DFT results

We ran PET-OMat-S (machine-learned potential) on a 2D form of SnVS4 (-1% biaxial strain in its plane) and found that its E(ε) − E(0) is 1.975 meV per atom and its average in-plane stress σ_2D (+ tensile, − compressive) is -0.890 N/m.
We ran MACE-MPA-0+D3(BJ) (machine-learned potential) on tausonite (strontium titanium trioxide) (-2.4% biaxial strain in the (110) plane) and found that its E(ε) − E(0) is 16.76 meV per atom and its mean in-plane stress (negative in compression) is -9.654 GPa.
When Ge3Si [Pmn21] (-0.75% uniaxial strain along [001]) is calculated with DFT (LDA), the E(ε) − E(0) is 0.558 meV per atom and the uniaxial stress (tension positive) is -1.139 GPa.
When Hg2Cd4SSe5 [#156] (+1% uniaxial strain along [0001]) is calculated with DFT (LDA), the E(ε) − E(0) is 0.512 meV per atom and the uniaxial stress (tension positive) is 0.668 GPa.
We ran PET-OMat-S (machine-learned potential) on In2B2P3As [#25] (+1.5% biaxial strain in the (100) plane) and found that its E(ε) − E(0) is 2.552 meV per atom and its mean in-plane stress (negative in compression) is 1.463 GPa.
We ran PET-OMat-S (machine-learned potential) on TiSiC2 [#156] (+3% biaxial strain in the (0001) plane, other dimensions held) and found that its E(ε) − E(0) is 26.04 meV per atom and its mean in-plane stress (negative in compression) is 10.94 GPa.
We ran PBE+D3(BJ) on ordered WS0.75Se1.25 [#8] (-1.5% uniaxial strain along [010]) and found that its E(ε) − E(0) is 3.058 meV per atom and its uniaxial stress (tension positive) is -3.375 GPa.
When Si4GeC2Sn [#6] (+3% biaxial strain in the (100) plane) is calculated with SevenNet-0 (machine-learned potential), the E(ε) − E(0) is 12.30 meV per atom and the mean in-plane stress (negative in compression) is 3.906 GPa.